First-principles data

With r2SCAN with HSE06 band edges, we obtain for 3C-SiC(110) contacted by HfSn (remark: this method failed its lab check) an n-type SBH of 0.30 eV and a p-type SBH of 1.92 eV.
With r2SCAN with HSE06 band edges, we obtain for ZnO(10-10) contacted by Ru2P (remark: this method failed its lab check) an n-type SBH of -0.03 eV and a p-type SBH of 2.53 eV.
Calculations on Pm-3n V3Sb(110) on a F-43m CdSe(110) substrate with r2SCAN+rVV10 with HSE06 band edges (remark: this method failed a lab check: a barrier's change between two metals on one substrate) yield an n-type SBH of -0.24 eV and a p-type SBH of 1.63 eV.
Calculations on Ge(100) contacted by AuZn with r2SCAN with HSE06 band edges (remark: this method failed its lab check) yield an n-type SBH of 0.68 eV and a p-type SBH of -0.03 eV.